Computed values

Task: estimate the DFT-r2SCAN result for copper containing dissolved germanium at 750 kelvin.
Answer: free energy of segregation to grain boundaries -0.381 eV, segregation energy at the deepest site -0.565 eV and volume added per dissolved atom 3.68 Å³

Q: What does r²SCAN+rVV10 give for BaCu2S2(001) covered by Nb(111) (remark: this method failed a lab check: work of separation)?
A: The work of separation is 3.42 J/m².

Q: What does r²SCAN+rVV10 with HSE06 band edges give for PtSn(10-11) on tetragonal PbTiO3(100) (remark: this method failed a lab check: a barrier's change between two metals on one substrate)?
A: The electron barrier is 0.729 eV and the hole barrier is 2.13 eV.

Task: estimate the r²SCAN+rVV10 result for PbZrO3(001) covered by PrHg(100) (remark: this method failed a lab check: work of separation).
Answer: work of separation 2.35 J/m²

Task: estimate the r²SCAN+rVV10 result for Ta3N5(110) covered by FeP2(010).
Answer: work of separation 1.48 J/m², shortest distance across 1.66 Å and interface dipole 1.05 eV

Task: estimate the r²SCAN+rVV10 with HSE06 band edges result for Fm-3m PbTe(100) on P4/nmm Ba2OTe(001).
Answer: valence offset (film less substrate) 0.591 eV and conduction offset (film less substrate) -1.44 eV

Q: What does DFT-r2SCAN give for rhombohedral Sc2TeS (space group R3m, rhombohedral)?
A: The theoretical band gap is 0.00 eV.

Task: estimate the r²SCAN+rVV10 result for P-3m1 NiTe2(0001) on Pm-3m TmTl(110), fit 2.
Answer: work of separation 1.53 J/m², shortest distance across 2.91 Å and contact potential 0.778 eV

Task: estimate the r²SCAN+rVV10 with HSE06 band edges result for a Na2O(110)/CaMoO4(001) heterostructure, lattice match 3.
Answer: valence offset (film less substrate) 2.32 eV and conduction offset (film less substrate) 1.09 eV

Task: estimate the r²SCAN+rVV10 result for MgAl2O4(111) covered by WS2(0001).
Answer: work of separation 0.788 J/m², shortest distance across 2.32 Å and interface dipole 0.683 eV

Q: What does r²SCAN+rVV10 with HSE06 band edges give for a Ge(110)/Cu3TaTe4(100) heterostructure?
A: The valence offset (film less substrate) is 0.693 eV and the conduction offset (film less substrate) is -0.269 eV.

Task: estimate the r²SCAN+rVV10 result for Na2S5(011) covered by MoO3(100).
Answer: work of separation 0.278 J/m², shortest distance across 2.47 Å and interface dipole 1.95 eV